DFT results

According to MACE-MPA-0 (machine-learned potential), Ta [Im-3m] has an energy relative to the Cccm structure of -122.7 meV/atom.